Simulation summary

[HSE06] hexagonal MoSi₂ (0001), t_film = 11.0 Å: electron work function = 4.0 eV [measured: MoSi2 (I4/mmm): work function 4.73 eV]
[rev-vdW-DF2] TiSeTe (P3m1, #156), two-dimensional (2D) nanosheet, 3L (remark: doubtful): electron work function = 5.0 eV
[PBE] BiAlCo₂ (001) (P2₁, #4), t_film = 10.0 Å: electron work function = 4.0 eV
[rev-vdW-DF2] TaNbC (P3m1), (11-20) surface, 4.7 Å film: electron work function = 3.8 eV
[r2SCAN] RuAl2 (P-3m1), (10-10) surface, 14.8 Å film: electron work function = 4.3 eV
[PBE] HfS₂, Sb_S defect in a sheet, x_Sb = 4.17%: electron work function = 5.7 eV
[PBEsol] FeNi (11-20) (P-6m2, #187), t_film = 4.9 Å: electron work function = 4.4 eV
[PBE] Pd, film, in (001) orientation,, t ≈ 10 Å, outermost Pd atoms replaced with Co: electron work function = 4.3 eV
[r2SCAN] MoNiP₂ (10-10) (P6₃/mmc, #194), t_film = 5.8 Å: electron work function = 4.9 eV
[r²SCAN+rVV10] B19 IrMo (100), t_film = 13.4 Å: electron work function = 4.9 eV
[PBEsol] ε-Ag3Sn (Pmmn), (100) surface, 9.5 Å film: electron work function = 4.5 eV
[PBE] GaMnNi₂ (100) (I4/mmm, #139), t_film = 3.8 Å: electron work function = 4.3 eV
[PBE] Ru2GeSi (P4/mmm), (110) surface, 4.2 Å film: electron work function = 4.8 eV
[PBEsol] D019 GaFe₃ (0001) (P6₃/mmc, #194), t_film = 8.2 Å: electron work function = 5.0 eV
[PW91] AgNiMn₂ (110) (P4/mmm, #123), t_film = 8.1 Å: electron work function = 4.0 eV
[PBE] SnGaAg₂ (11-20) (P-6m2, #187), t_film = 9.7 Å: electron work function = 4.1 eV